Simulation summary

Within CCSD(T)//ωB97X-D3(BJ), the dissociative attachment process e + SbHCl₂ → H⁻ + SbCl₂ in the gas phase (remark: not checked against measurements) is found to have a thermochemical threshold at 0 K of 1.89 eV.
Within LAK on r2SCAN geometries, an O atom (bonded to 3 In and 1 Ga; 3.02 Å from the defect) at interstitial H (charge +1; as a hydroxyl; nearest metals In at 2.6 Å, Ga at 2.6 Å, In at 2.7 Å, Ga at 2.7 Å and Ga at 3.0 Å) in amorphous 2:2:1 indium-gallium-zinc oxide (remark: such values missed their lab check; a learned potential made the glass) is found to have a ¹⁷O quadrupole coupling C_Q (eQV_zz/h) of 2.39 MHz.
Within r2SCAN+rVV10, a surface C atom (bonded to 3 H, and to B of the adsorbate; 1.2 Å above the adsorbate-free surface's top heavy atom) beside reacted BCl3 (split into CH3BCl2 (with CH3 from the slab, with no bond to the surface) and Cl (on Si)) on amorphous SiO₂ surface at a coverage of 4.1 Si-CH₃ groups per nm² (θ = 0.69 nm⁻²) (remark: one small patch, and a learned potential made the glass; other products may be lower) is found to have a shortest C-H bond distance of 1.09 Å, a maximum C–H bond length of 1.10 Å and a C–B bond length to the adsorbate of 1.55 Å.
a single gold adatom at the B-type step edge, with its triangular microfacet, on copper (111) was studied in transition-state theory on RPBE with r2SCAN+rVV10's prefactor (remark: the same calculation in r2SCAN+rVV10 missed its lab check on barriers), where its Γ_hop per path for step descent at 25 °C equals 7.4e+06 s⁻¹, its Γ_hop per path for step descent at 100 °C equals 8.3e+07 s⁻¹, its Γ_hop per path for step descent at 250 °C equals 1.3e+09 s⁻¹ and its Γ_hop per path for step descent at 400 °C equals 6.1e+09 s⁻¹.